Within DFT (r2SCAN), orthorhombic Co$_2$AlSi$_2$ (Cmcm) is found to have a density of 5.52 g/cm³, a cohesive energy of 4.90 eV/atom and a states at Fermi level of 0.329 per eV per atom. orthorhombic Cd$_3$GaSb$_3$ (P2$_1$2$_1$2$_1$) was studied in r2SCAN+rVV10, where its density equals 6.19 g/cm³, its energy above competing phases equals 54 meV/atom and its cohesive energy equals 2.25 eV/atom. triclinic Sc$_4$(SO$_3$)(SO$_4$)$_5$ (P1) was studied in DFT (r2SCAN), where its density equals 2.51 g/cm³, its energy above competing phases equals 29 meV/atom and its cohesive energy equals 5.23 eV/atom. tetragonal Y$_2$O$_2$Te (I4/mmm) was studied in DFT-PBE, where its density equals 5.77 g/cm³, its energy above competing phases equals -89 meV/atom and its cohesive energy equals 6.36 eV/atom.